Calculated properties

1. TiAl3 (C2/m), Nb substituting for Ti, 1 in 9: MS-B86bl (remark: doubtful: it includes the strain energy of another functional's geometry) substitutional energy 0.17 eV